Computed values

HSE06-D3(BJ) gives the band of the symmetric C-H stretch of CH3 bonded to Si (3 modes per cell) at the reacting site after the step O-H* + SiMe3(NMe2) → O-SiMe3* + HNMe2 on α-cristobalite SiO2(101) surface with 4.9 single silanol groups per nm² (1.6 nm² cell) (remark: the product may have lower forms) a d_avg of the bonds involved in the stretching mode of 1.094 angstrom.

optB88-vdW//rev-vdW-DF2 predicts that the reaction AlI3* → AlI2* + I* on Al-terminated Al3Ti(110) precovered with 8.6 Br per nm² (1.4 nm² cell) (remark: the same calculation in rev-vdW-DF2 missed its lab check on clean surfaces' barriers; the layer has a lower arrangement that the search missed; the surface itself rearranges; counts from the reactant's rearranged layer; the top may be too high, as its layer is in a higher form than the reactant's; may include a further rebuilding of the surface; it binds differently on the clean surface) has a transition-state energy relative to that on the clean surface, both referenced to the gas phase of 3.10 eV.

RPBE on rescaled r2SCAN geometries gives interstitial O paired with W substituting for Al in CuAl2 (I4/mcm) (θ phase structure, 96-site supercell, 3.90 Å apart, sharing no host neighbours, O beside 4 Al) (remark: not checked against measurements; the interaction reaches far, so further shells and periodic images may matter) a binding energy (positive for attraction) of -0.093 eV.

RPBE//r2SCAN+rVV10 gives the reaction Ca* + 2 HCOOH(g) → Ca vacancy holding 2 H + Ca(HCOO)2(g) at a top Ca atom (originally bonded to 5 O) on bare CaO(100) surface (1.37 nm² cell) (remark: r2SCAN+rVV10 missed its lab check on which materials etch) an overall reaction energy per atom removed of -0.50 eV.

r2SCAN on HSE06 geometries predicts that Mg on Si's site next to vanadium (V, which isn't a vacancy) on Si's site in 4H-SiC (P63mc) (4H polytype, charge 0, spin 1/2, on the hexagonal site of Si and the quasi-cubic site of Si, about C1 symmetry, nucleus: Si with 4 C at 1.85 to 1.89 Å, 1.85 Å from the atom with the most spin, the higher in isotropic coupling's size of 2 such) has an integrated spin magnetization in the atom's Voronoi volume of 0.003 electrons.

HSE gives the hafnium–hafnium complex (Hf_Al–Hf_Al) in wurtzite AlN (charge -1, spin 1/2, about Cs symmetry, nucleus: Al with 4 N at 1.85 to 1.91 Å, 3.34 Å from the atom with the most spin, mean of 2 alike) an integrated spin magnetization in the atom's Voronoi volume of 0.003 electrons and a p-orbital spin population in the atom's PAW sphere of 0.001 electrons.

ωB97X-D3(BJ) gives the transition state for the gas-phase protolysis reaction IrCl3 + H2O2 → Ir(OOH)Cl2 + HCl (triplet path) an Ir···Cl separation in the bond undergoing cleavage of 2.39 angstrom, an Ir-Cl Mayer bond order (breaking bond) of 0.56, a H···O separation in the bond undergoing cleavage of 1.48 angstrom, a H-O Mayer bond order (breaking bond) of 0.20, a r(Ir–O) for the bond being formed of 1.95 angstrom and a Mayer bond order between the bond-forming Ir and O atoms of 0.83.

r2SCAN+rVV10 gives a 5-atom Au cluster on TiN(111), with a full layer of F in the places of the next N (unreacted with the surface) (remark: this method missed its lab check; a larger cell may hold a lower, longer shape; the heaped form may be barely stable, or a saddle; an idealized termination) an energy difference between heaped or upright and flat-lying structures (former minus latter) of 0.41 eV.